NbMo2W [P4/mmm]
functional: r²SCAN
a: 4.509 Å
c lattice constant: 3.185 Å
mass per unit volume: 12.02 g/cm³
average nearest-neighbor distance: 2.760 Å
mean W–neighbor distance (8 nearest neighbors): 2.760 Å
mean Mo–neighbor distance (8 nearest neighbors): 2.760 Å

Al₃Nb₃Si₂C₄ [P-3m1, #164]
functional: r²SCAN
V/N: 12 Å³/atom